Task: estimate the PBEsol ΔSCF on r2SCAN+rVV10 geometries result for a surface Ga atom (bonded to 5 O; 4.4 Å below the adsorbate-free surface's top heavy atom) beside the adsorbed product of the step O-AlMeCl* + H2O → O-AlCl(OH)* + CH4 (earlier: AlMe2Cl monomer binds at O-H and loses Me as CH4) on non-crystalline InGaZnO4 carrying 6.9 OH per nm² of surface (areal coverage of 0.86 per square nanometer) (remark: its lab check passed, but had no case like this; one small patch, and a learned potential made the glass; the surface is metastable, as it has a lower form; the product may have lower forms).
Answer: Ga 2p3/2 core-level shift with respect to the substrate line 0.26 eV